{"compound": "AuSn₂Te", "space_group": "#166", "system": "197Au nuclear gamma resonance (NGR) spectrum", "method": "r2SCAN+rVV10", "ΔE_Q(Au) [mm/s]": 0.21, "V_zz(Au) [×10²¹ V/m²]": 1.99, "η of the EFG at Au": 0.00}
{"compound": "LaAu₂Ge", "space_group": "#194", "method": "r²SCAN", "magnitude of the Au quadrupole coupling constant [MHz]": 40.4, "highest pure quadrupole resonance frequency of gold [MHz]": 20.2}
{"compound": "beta-gallium oxide", "space_group": "#12", "system": "Pb substituting for Ga, Wyckoff 4i, x = 0.34, y = 0, z = 0.19, growth conditions giving the defect its lowest formation energy", "method": "r2SCAN with HSE06 band edges", "formation energy E_f of the defect with charge +1 for a Fermi level at the top of the valence band [eV]": -1.08}
{"compound": "Sr₃Au₂Sn₇", "space_group": "#10", "method": "r²SCAN", "V_zz(Au) [×10²¹ V/m²]": -2.75, "η of the EFG at Au": 0.40, "magnitude of the Au quadrupole coupling constant [MHz]": 36.4, "highest pure quadrupole resonance frequency of gold [MHz]": 18.7}